Calculated properties

CrInCs2I3Cl3 in Fmm2 by PBEsol (remark: doubtful: the cell and its end members may not have kept one structure) => enthalpy of mixing ΔH_mix from the Fm-3m end members Cs2InCrCl6 and Cs2InCrI6 19.68 meV/atom